Calculated properties

RPBE//r²SCAN+rVV10 predicts that the ligand transfer F* + AlH(CH3)2 → H* + AlF(CH3)2, which hands H to a top Ga atom (originally bonded to 5 F) on GaF$_3$(01-12) at its fivefold site (cell area 2.01 nm²) (remark: r2SCAN+rVV10 missed its lab check on barriers; a barrierless path may exist; a higher saddle may lie on the way; a lower path may exist; the saddle covers only a later part of the step; the saddle may be that of another motion) has a reaction barrier with respect to the adsorbed reactant of 0.48 eV, an apparent activation barrier relative to the separated reactants of -1.27 eV and an effective barrier including desorption, defined as the largest rise from any state to a later state of 0.79 eV.
G0W0@ωB97X-D3(BJ)//ωB97X-D3(BJ) gives gaseous Zn(SH)2 (name: bis(sulfanyl)zinc) (remark: not checked against measurements) a binding energy of occupied level 2 counted down from the HOMO, degenerate levels counted once of 10.8 eV, a binding energy of occupied level 3 counted down from the HOMO, degenerate levels counted once of 12.1 eV, a binding energy of occupied level 4 counted down from the HOMO, degenerate levels counted once of 14.0 eV, a binding energy of occupied level 5 counted down from the HOMO, degenerate levels counted once of 14.1 eV, a binding energy of occupied level 6 counted down from the HOMO, degenerate levels counted once of 18.0 eV and a binding energy of occupied level 7 counted down from the HOMO, degenerate levels counted once of 22.2 eV.
HSE06//r²SCAN+rVV10 gives the removal of one surface atom as H2O(g) on hydroxylated monoclinic ZrO2(001), with 7.5 bridging OH per nm², after adsorbing 3.7 HCl per nm² (1.07 nm² cell) (remark: not checked against measurements; an upper bound) a ΔE$_{removal}$ at the most favorable site found, with any ligands drawn from the surface of 1.18 eV.
hybrid DFT (HSE06) predicts that $\mathrm{Cd_{Sn}}$ in rutile SnO$_2$ (+1 charge state, S = 3/2, symmetry close to C1) has a total net spin on cadmium atoms of 0.14 electrons, a total net spin on oxygen atoms of 2.90 electrons and a total net spin on tin atoms of -0.05 electrons.
binary-encounter-Bethe (BEB) theory on G0W0 levels//ωB97X-D3(BJ) predicts that gaseous SCl3 (name: sulfur trichloride) (remark: not checked against measurements) has an electron energy at which the ionization cross section peaks of 67 eV.
TASK gives the hydrogen–oxygen-vacancy complex in the vicinity of the Si(001)–SiO$_2$ interface (in the amorphous SiO$_2$, 0.5 Å away from interface 1) (remark: one site in one model; the same calculation in HSE06 missed its lab check) a (+1/0) charge transition level above the Si VBM of 0.78 eV and a (0/-1) charge transition level above the Si VBM of 0.62 eV.
DFT (r2SCAN) predicts that a Zn atom (bonded to 5 O; to 4 O without the defect; 3.89 Å from the defect) at interstitial H (charge -1; as a hydroxyl; nearest metals Zn at 2.5 Å, Zn at 2.5 Å, Zn at 2.5 Å, Zn at 2.8 Å and Ga at 3.2 Å) in amorphous In-Ga-Zn oxide (In:Ga:Zn = 1:1:4) (remark: such values missed their lab check; a learned potential made the glass; it may ionize in a larger cell; metals trap two of the electrons, and in HSE06 such forms are almost never as stable as charge +1) has a ⁶⁷Zn quadrupolar coupling constant C_Q of -16.2 MHz and a η (EFG) of 0.48.
B2GP-PLYP-D3(BJ)//ωB97X-D3(BJ) predicts that the gas-phase dissociative ionization e⁻ + Cu(nacnac)(CNMe) → Cu(nacnac) + CNMe⁺ + 2 e⁻ (CNMe: methyl isocyanide, nacnac: N,N'-dimethyl-2,4-pentanediiminato) (remark: not checked against measurements) has a reaction threshold energy from thermochemistry at 0 K of 12.89 eV.
r²SCAN+rVV10 gives one He atom in amorphous Hf2Si2O5N2 (at one cell's bottleneck, in a ring of 2 Hf, 6 Si, 1 N and 7 O atoms, centred 1.97 Å from the nearest atom of the undisturbed glass, closest contact He to O 2.19 Å, at the transition state) (remark: a learned potential made the glass) a highest harmonic vibrational wavenumber of the guest in the rigid glass of 590 cm^-1 and a 2nd highest harmonic vibrational wavenumber of the guest in the rigid glass of 360 cm^-1.
r²SCAN+rVV10 predicts that Pt at the Cu(111)/bilayer graphene coincidence interface (one solute atom per 0.66 nm², matched at 12:13 surface cells, rotated by 16.1°, graphene strained by -1.5% and -1.5%) (remark: not checked against measurements; an idealized interface, with no sites tried inside the graphene) has a surface segregation energy, substitutional solute in bulk Cu to the Cu fracture surface, negative if bound of -0.13 eV.
r²SCAN with HSE06 band edges predicts that $\mathrm{Si_{O}}$ in normal spinel MgAl$_2$O$_4$ (remark: an unsure finite-size correction; the host's gap may be too narrow) has a transition level ε(+5/+4) measured from the VBM of 1.43 eV and a transition level ε(+5/+4) measured down from the CBM of 5.76 eV.
hybrid DFT (HSE06) gives V_Si near the Si$_2$N$_2$O/Si(001) interface (0.9 Å into the Si from interface 2, at a site bonded to 1 N + 1 O + 2 Si) (remark: one site in one model; a broken-symmetry spin state; this method missed its lab check) an energy level above the valence band of silicon for a vertical change of charge state from +1 to 0 of 0.66 eV, a reorganisation energy released in charge state 0 after vertical charge transition from +1 of 0.54 eV and a 1D configuration coordinate offset ΔQ, charge states +1/0 of 3.1 amu^½ Å.
r²SCAN+rVV10 predicts that the band of the antisymmetric deformation of CH3 bonded to Al (4 modes per cell) at the reacting site before the step O-H* + O-AlMe2* → (O)2AlMe* + CH4 (earlier: AlMe3 monomer binds at O-H and loses Me as CH4) on a-InGaZnO$_4$ (6.9 OH/nm²) (simulation cell of 1.2 nm²) (remark: such values missed their lab check in r2SCAN+rVV10; one small patch, and a learned potential made the glass; noisy force constants) has a lowest harmonic frequency in the band of 1433 cm^-1 and a ν̃_harm of the band's highest-wavenumber component of 1458 cm^-1.
HSE06-D3(BJ)//r²SCAN+rVV10 gives the etch reaction 1/2 Ga2O3(s) + 3 HCl(g) + N2H4(g) → GaCl3(N2H4)(g) + 1.5 H2O(g) of bulk crystalline Ga$_2$O$_3$ in C2/m (remark: only r2SCAN+rVV10 has a lab check's verdict) an overall reaction energy per atom removed of -1.58 eV.
harmonic transition-state theory on RPBE//rev-vdW-DF2 gives the dissociation of adsorbed SiH$_2$I$_2$ into adsorbed SiHI$_2$ and H on Br-covered, Si-terminated tetragonal MoSi$_2$(112) (6.5 Br nm⁻²) (A = 1.24 nm²) (remark: the surface itself rearranges; the layer has a lower arrangement that the search missed; the layer rearranges into a higher form than its reference, and a lower one may exist; the reactant is unbound in this method, so this means little) a log10 of the rate constant of the forward reaction in s⁻¹ at 200 °C of -13.3, a log10 of the rate constant of the forward reaction in s⁻¹ at 300 °C of -8.7 and a log10 of the rate constant of the forward reaction in s⁻¹ at 400 °C of -5.5.
r²SCAN+rVV10 on rescaled r²SCAN geometries predicts that $\mathrm{He_{i}}$ diffusion in Ti$_2$N in P4$_2$/mnm (remark: not checked against measurements; in at least one functional the barrier is too small to resolve) has a migration barrier for 3D diffusion without ZPE correction of 0.52 eV and an energy barrier to diffusion in 3D with zero-point vibrational energy from r2SCAN of 0.56 eV.
DFT (r2SCAN) gives interstitial H in amorphous In-Sn-Zn-O with an In:Sn:Zn atomic ratio of 4:1:1 (total charge -1, r(Sn–H) = 1.75 Å, r(H···O) = 2.53 Å to the nearest O) (remark: a learned potential made the glass; this method's wavenumbers just missed their lab check) a highest-frequency H vibrational mode (harmonic) of 1682 cm^-1 and a Bader charge of H of -0.35 e.
HSE06 ΔSCF on r²SCAN geometries predicts that the $\mathrm{S_{O}}$-$\mathrm{Sr_{Hf}}$ associate in monoclinic HfO$_2$ in P2$_1$/c (charge 0, on the O site with 3 Hf at 2.04 to 2.14 Å, atom: S with 1 O at 1.68 Å, 5 Hf at 2.42 to 3.25 Å and 1 Sr at 2.72 Å, part of the defect) (remark: such values missed their lab check, which had only other elements) has a S 2p binding energy minus that of sulfur substituting for oxygen in charge state 0 of 2.88 eV.
DFT (r2SCAN) predicts that an In atom (bonded to 5 O at 2.00 to 2.43 Å) in amorphous oxide of In and Ga in the atomic ratio 2:1 (undefected host, quenched structure no. 7) (remark: such values missed their lab check, which had only other elements; a learned potential made the glass) has a ¹¹⁵In NQCC (C_Q) of -286 MHz and a η (EFG) of 0.42.
DFT (r2SCAN) predicts that a hydroxyl's O at interstitial H (charge -1; with two electrons trapped on metals) in amorphous oxide of Ga and Zn in the atomic ratio 5:1 (remark: such values missed their lab check; a learned potential made the glass; some sites may ionize in a larger cell; some sites aren't minima in HSE06; most sites include a lasting rearrangement of the glass) has a mean absolute nuclear quadrupole coupling constant C_Q of oxygen-17 across the 7 sites bonded to 1 gallium and 1 zinc neighbours of 7.07 MHz.
rev-vdW-DF2 gives the dissociation of adsorbed Si$_3$H$_8$ into adsorbed SiH$_3$SiHSiH$_3$ and H on W-covered, Si-terminated tetragonal WSi$_2$(112) (18.5 W nm⁻²) (A = 1.24 nm²) (remark: this method missed its lab check on clean surfaces' barriers; the layer is metastable; only an estimate, as no saddle converged; a reactant or product has no intact minimum; the top lies below the separated reactants or products) an E$_{TS}$ relative to the gas-phase reactant of -6.87 eV and a difference in gas-referenced transition-state energy between the covered and clean surfaces (covered − clean) of -6.64 eV.
transition-state theory on r²SCAN+rVV10 with RPBE's prefactor gives a single Au adatom on Co(0001) under 3% of biaxial tension (remark: not checked against measurements) a site-to-site jump frequency per path along the easiest direction at 25 °C of 1.2e+10 s⁻¹ and a site-to-site jump frequency per path along the easiest direction at 100 °C of 2.9e+10 s⁻¹.
PBEsol ΔSCF on r²SCAN+rVV10 geometries predicts that a surface Zn atom (bonded to 3 S, and to Cl of the adsorbate; level with the adsorbate-free surface's top heavy atom) beside reacted SiCl4 (split into Cl3Si (on S and Zn) and Cl (on Zn)) on bare zinc-blende ZnS(110) (adsorbed at a surface density of 0.82 × 10¹⁴ per cm²) (remark: its lab check passed, but had no case like this; its calibration, in a metal, may not carry over; other products may be lower) has a BE(Zn 2p3/2) relative to E$_{vac}$ of the surface prior to adsorption (single-line experimental calibration) of 1027.20 eV.
r²SCAN+rVV10 gives an O atom (in a molecule with no bond to the surface; bonded to C; accepting an H bond from N) of intact adsorbed acetic acid on amorphous Si$_3$N$_4$ surface with 4.3 NH$_2$ and 4.3 NH groups per nm² (adsorbed at a surface density of 0.86 × 10¹⁴ per cm²) (remark: one small patch, and a learned potential made the glass; the surface is metastable, as it has a lower form) a d(O–C) of 1.22 angstrom, a H···A hydrogen-bond length (accepted from N) of 1.90 angstrom and a height above the topmost non-hydrogen atom of the adsorbate-free surface of 0.5 angstrom.
hybrid DFT (HSE06) predicts that a regular As-As bond with added 2 H near the interface of Al$_2$O$_3$ on As-terminated GaAs(001) (1.0 Å deep in GaAs, interface 1, top As-terminated GaAs(001)/Al$_2$O$_3$ interface) (remark: one site in one model) has a net spin magnetic moment in charge state 0 of 0.00 μB.
rev-vdW-DF2 gives the decomposition of adsorbed Mo(NH$_3$)I$_2$ to adsorbed MoI$_2$ and NH$_3$ over the Mo/N-terminated (001) surface of β-Mo$_2$N (remark: this method puts whole depositions too far uphill; the program warned about an electronic state) a surface reaction energy ΔE, each adsorbate in its own cell of -0.11 eV.
r²SCAN+rVV10 gives Ti(OiPr)4 adsorbed on Ge(100)-(2×1), with one Cl on each dimer atom (molecular adsorbate, areal density 0.39 nm⁻²) a deformation energy of the substrate of 0.01 eV, an energy cost of distorting the adsorbate from its free geometry to its adsorbed geometry of 0.05 eV, an interaction term of the adsorption energy, with adsorbate and surface in their deformed geometries of -0.83 eV and a nonlocal dispersion contribution to the adsorption energy of -0.54 eV.
hybrid DFT (HSE06) predicts that interstitial Si in rock-salt PbSe in Fm-3m has a r$_{min}$(Si–Se), charge state q = +4 of 2.29 angstrom and a r$_{min}$(Si–Se), charge state q = +2 of 2.30 angstrom.
optB86b-vdW on r²SCAN geometries predicts that vacancy-mediated migration of Os in MoC in P-6m2 (substituting for Mo, as a complex with a vacant Mo site) (remark: the same calculation in r2SCAN missed its lab check) has a diffusion activation energy at constant vacancy concentration of 3.16 eV.
HISS predicts that near-interface C_O plus H in an a-HfO$_2$/a-InGa$_3$Zn$_2$O$_8$ stack (in the amorphous HfO$_2$, 0.1 Å away from interface 1) (remark: one site in one model; not checked against measurements) has a binding energy of H relative to a free H atom (positive if bound), charge state -1 before and after binding of 3.77 eV.
DFT (PBEsol) gives the band of the antisymmetric deformation of CH3 bonded to Ga (mixed with the antisymmetric deformation of CH3 bonded to Si; 4 modes per cell) at the reacting site after the step Ga(CH3)3(g) → Ga(CH3)2* + CH3* (at two bonded surface atoms (bare Si and bare Si)) on Si(110) slab with H atoms on the remaining surface sites (simulation cell of 1.3 nm²) (remark: not checked against measurements; the product may have lower forms) a per-cell infrared absorption intensity for light polarized normal to the surface of 2.2 km/mol.
DD-PBE0 predicts that hydrogen interstitial (H_i) in amorphous In-Hf oxide with In:Hf = 5:1 (number of atoms: 155, sample index: 4) (remark: a learned potential made the glass; not checked against measurements) has a depth of the (+1/-1) level below the conduction band edge with each charge state at its most stable site and only the hydride counted at -1 of -0.68 eV and a CTL (+1/-1) depth from the CBM, most stable site at each charge of 0.11 eV.